Task: estimate the OFR2 result for Heusler DyAg₂In.
Answer: density of states within about 0.4 eV of the Fermi level 1.412 states/eV per atom, spin polarisation near the Fermi level -71.59 % and largest spin moment on one atom 4.552 μB

Task: estimate the r2SCAN+rVV10 result for a neutral vacant cobalt site (VCo) in CrRu₂Co (space group P4/mmm) (calculated in a cell of 32 atoms) (remark: doubtful).
Answer: density of states within about 0.4 eV of the Fermi level 1.031 states/eV per atom, spin polarisation near the Fermi level -15.12 %, net spin moment of the cell 1.62 μB and largest spin moment on one atom 2.669 μB

Task: estimate the r2SCAN+D3(BJ)-ATM result for a neutral vacant barium site (VBa) (site 2 of 2) in Ba₃Hf₂MoO₉ (space group P3̄m1) (calculated in a cell of 30 atoms).
Answer: density of states within about 0.4 eV of the Fermi level 0.216 states/eV per atom, spin polarisation near the Fermi level 76.03 %, net spin moment of the cell 1.998 μB and largest spin moment on one atom 0.956 μB

Q: What does optPBE-vdW give for a substitutional bismuth impurity at the germanium site (BiGe) in Hf₂GeSb (space group P6₃/mmc) (1/8 substitution)?
A: The density of states within about 0.4 eV of the Fermi level is 0.471 states/eV per atom.

Q: What does WC give for Bi substituting for Sb (site 3 of 4) in La4Ni3Sb8 (space group P-4m2) (12.5% Bi)?
A: The density of states within about 0.4 eV of the Fermi level is 0.585 states/eV per atom.

Task: estimate the DFT (PBEsol) result for ZrPt₆Ag (space group P4/mmm).
Answer: density of states within about 0.4 eV of the Fermi level 0.788 states/eV per atom

Q: What does DFT (PBEsol) give for Pt substituting for Rh in C15 LuRh2 (space group Fd-3m) (1 in 16)?
A: The density of states within about 0.4 eV of the Fermi level is 0.718 states/eV per atom.

Task: estimate the SG4 result for a neutral vacant aluminum site (VAl) in PtNi₃Al₄ (space group I4/mmm) (calculated in a cell of 32 atoms).
Answer: density of states within about 0.4 eV of the Fermi level 0.471 states/eV per atom

Q: What does HISS give for a substitutional rubidium impurity at the strontium site (RbSr) in Sr₂Cu₃O₅ (space group Cmmm) (1/8 substitution)?
A: The density of states within about 0.4 eV of the Fermi level is 0.202 states/eV per atom.

Q: What does DFT (r2SCAN) give for La₄Fe₂AlGaC₂ (space group I4/mmm)?
A: The density of states within about 0.4 eV of the Fermi level is 0.738 states/eV per atom, the spin polarisation near the Fermi level is -1.99 %, the shear modulus (Hill average) is 34.84 GPa, the Young's modulus (Hill average) is 86.37 GPa, the largest spin moment on one atom is 2.040 μB and the Poisson's ratio (Hill average) is 0.239.

Task: estimate the hybrid DFT (HSE06) result for a neutral vacant hafnium site (VHf) (3-fold site) in Hf₃SnN₂ (space group P6₃/mmc) (calculated in a cell of 36 atoms).
Answer: density of states within about 0.4 eV of the Fermi level 0.289 states/eV per atom

Q: What does DFT (PBEsol) give for VNbO₄ (space group C2/m)?
A: The density of states within about 0.4 eV of the Fermi level is 0.480 states/eV per atom, the spin polarisation near the Fermi level is 90.39 %, the shear modulus (Hill average) is 58.76 GPa, the Young's modulus (Hill average) is 158.9 GPa, the largest spin moment on one atom is 1.369 μB and the Poisson's ratio (Hill average) is 0.353.

Task: estimate the DFT (r2SCAN) result for a neutral vacant tellurium site (VTe) (site 2 of 2) in SrPdTe (space group P6̄m2) (calculated in a cell of 36 atoms).
Answer: density of states within about 0.4 eV of the Fermi level 0.099 states/eV per atom

Q: What does SOGGA11 give for Pd₄Co₃CuO₈ (space group R3̄m)?
A: The density of states within about 0.4 eV of the Fermi level is 0.511 states/eV per atom, the spin polarisation near the Fermi level is -14.13 % and the largest spin moment on one atom is 0.686 μB.

Q: What does DFT (r2SCAN) give for a substitutional sulfur impurity at the carbon site (S_{C}) in CV₂ (space group P3̄m1) (1/9 substitution)?
A: The density of states within about 0.4 eV of the Fermi level is 0.563 states/eV per atom.

Q: What does DFT (r2SCAN) give for a substitutional iodine impurity at the tellurium site (ITe) (next to 3 Cu and 1 Sn) in Cu₂SnTe₃ (space group Cm) (1/15 substitution)?
A: The density of states within about 0.4 eV of the Fermi level is 0.246 states/eV per atom.